DFT results

ScTe3 (Cmcm) was studied in r2SCAN+rVV10, where its interband ε2 at 0.5 eV equals 21, its interband ε2 at 0.75 eV equals 31, its interband ε2 at 1 eV equals 20, its interband ε2 at 1.25 eV equals 8.8, its interband ε2 at 1.5 eV equals 6.4 and its interband ε2 at 2 eV equals 10. Y2CoAl3 (R-3m) was studied in r2SCAN meta-GGA, where its interband ε2 at 0.5 eV equals 71, its interband ε2 at 0.75 eV equals 51, its interband ε2 at 1 eV equals 36, its interband ε2 at 1.25 eV equals 30, its interband ε2 at 1.5 eV equals 23 and its interband ε2 at 2 eV equals 18. Within r2SCAN meta-GGA, Sc2MgPd (P4/mmm) is found to have an interband ε2 at 3 eV of 6.8 and an interband ε2 at 5 eV of 11. ZrTi2GaC (P4/mmm) was studied in r2SCAN meta-GGA, where its interband ε2 at 3 eV equals 18 and its interband ε2 at 5 eV equals 12.